First-principles data

| formula | space group | functional | remark | result |
|---|---|---|---|---|
| hexagonal Ni3Sn | - | HSE | - | frequency of the lowest Γ-point optical mode (negative values denote imaginary frequencies) 101.2 1/cm |
| Cd2PbHgSTe3 | Pm | r²SCAN | - | directionally averaged hole effective mass (harmonic mean) 0.644 m_0; ω_max(Γ) of the simulation cell 256.5 1/cm |
| LaPtPdAu | Pmmm | PET-OMAD-S (machine-learned potential) | - | frequency of the lowest Γ-point optical mode (negative values denote imaginary frequencies) 71.43 1/cm |
| BeCdZn2Se4 | Pmm2 | r²SCAN | without LO-TO splitting | highest phonon wavenumber at q = 0 (without LO–TO splitting) 493 1/cm |
| aluminium monotelluride | R-3m | HSE06+D3(BJ) | - | mean atomic volume 29.4 Å^3/atom |
| Ti2NbMo3N6 | R3 | GGA-PBEsol | - | room-temperature resistivity 26.4 μΩ cm |
| Ir2ZnGa | Fm-3m | HSEsol | - | calculated VBM–CBM gap 0.00 eV |
| TiPTe | Immm | PET-OMat-S (machine-learned potential) | without LO-TO splitting | highest phonon wavenumber at q = 0 (without LO–TO splitting) 288 1/cm |
| B2NP | P-4m2 | GFN1-xTB (tight binding) | - | transverse wave speed cT in a polycrystalline solid 7.823 km/s; elastic Debye temperature θD 1240 K |
| Mg2VI6 | P-31m | PET-OMat-S+D3(BJ) (machine-learned potential) | - | VRH shear modulus G 10.15 GPa; VRH Young's modulus 25.53 GPa; second-order elastic constant C11 50.21 GPa; second-order elastic constant C12 11.99 GPa; second-order elastic constant C13 6.45 GPa; second-order elastic constant C33 21.73 GPa |
| Cs2FCl | R-3m | SevenNet-0 (machine-learned potential) | - | second-order elastic constant C44 8.32 GPa; Voigt-Reuss-Hill Poisson ratio ν_VRH 0.320; polycrystalline longitudinal elastic wave velocity vl 2.635 km/s; transverse wave speed cT in a polycrystalline solid 1.357 km/s; elastic Debye temperature θD 137.6 K |
| Sc6WO12 | R-3 | r2SCAN+D3(BJ)-ATM | - | mean clamped-ion dielectric constant 4.814; zero-frequency electronic refractive index (directional average) 2.194; Δn (ne − no) -0.051 |